copper (space group Fm-3m), free-standing 0.18 nm thick (100) film, 1-atom-thick layer | PBEsol on rescaled r²SCAN geometries | N(E_F): 0.296 states/(eV atom)
bare Si(100), with buckled dimers (p(2×2)), S atom (bonded to H and C, and to Si of the surface) of intact adsorbed MeSH, coverage 0.85 per nm² | r²SCAN+rVV10 (remark: at best metastable, as a reacted form is lower) | S–H bond length: 1.37 angstrom | S–C bond length: 1.81 angstrom | r(S_ads–Si_surf): 2.31 angstrom | height h above the top non-H atom of the adsorbate-free slab: 1.7 angstrom
InGaZnO4 in the amorphous state, O atom (bonded to 3 In and 1 Zn; 2.52 Å from the defect) at interstitial H (charge -1; as H on metal; nearest metals In at 1.8 Å, In at 2.0 Å, Ga at 2.7 Å, Zn at 2.7 Å and Zn at 3.0 Å) | HSE06 on r²SCAN geometries (remark: such values missed their lab check; a learned potential made the glass; usually not the lowest form at this charge; includes a lasting rearrangement of the glass) | ¹⁷O quadrupolar coupling constant C_Q: -2.61 MHz
e + WCl5(C2H4) → C2H4 + WCl5+ + 2e (dissociative ionization, gas phase) | r²SCAN-D4//ωB97X-D3(BJ) (remark: not checked against measurements) | thermochemical onset at 0 K: 8.67 eV
amorphous HfO2 with 6.7 F per nm², ligand transfer F* + SiHCl(CH3)2 → H* + SiFCl(CH3)2, which hands H to a top Hf atom (originally bonded to 5 F and 1 O), 1.19 nm² cell | transition-state theory on rev-vdW-DF2//r²SCAN+rVV10 (remark: r2SCAN+rVV10 missed its lab check on barriers; a higher saddle may lie on the way; one patch of a glass that a learned potential made; the barrier may be largely the molecule's release from another site; the products lie above the transition state; the surface is metastable, as it has a lower form) | log10 of the rate per vacant site in s⁻¹ for barrier crossing from the gas phase, 1 Torr and 150 °C: -7.5 | log10 of the rate per vacant site in s⁻¹ for barrier crossing from the gas phase, 1 Torr and 250 °C: -6.1 | log10 of the rate per vacant site in s⁻¹ for barrier crossing from the gas phase, 1 Torr and 350 °C: -5.1 | log10 k (k in s⁻¹) at 150 °C, starting from the adsorbed state: -4.9 | log10 k (k in s⁻¹) at 250 °C, starting from the adsorbed state: -1.7 | log10 k (k in s⁻¹) at 350 °C, starting from the adsorbed state: 0.4
clean Mo(110), ordered monolayer of the phosphonic acid C2H7O3P (R-PO(OH)2 → RPO3H* + ½ H2, R = ethyl), 4.77 molecules/nm², 1 per cell | BEEF-vdW on rev-vdW-DF2 geometries (remark: this kind of calculation missed its lab check; such changes were mostly too negative) | ΔΦ: -2.58 eV
NiCl2 (10-14) surface, reaction Ni* + 2 Cl* + Htfac(g) → Ni vacancy + NiCl(tfac)(g) + HCl(g) (tfac = trifluoroacetylacetonate) at a top Ni atom (originally bonded to 5 Cl), periodic surface cell, 1.44 nm² in area | rev-vdW-DF2//r²SCAN+rVV10 (remark: r2SCAN+rVV10 missed its lab check on which materials etch) | overall energy of reaction per atom etched: 2.67 eV
nickel monoaluminide (space group Pm-3m), free-standing 1.07 nm thick (111) film, 13 atomic planes, Al termination on each side, ordered Cl adsorption on the top surface at 7.1 atoms nm⁻² | PBEsol on rescaled r²SCAN geometries | Fermi-level DOS normalized per conductor atom: 0.435 states/(eV atom)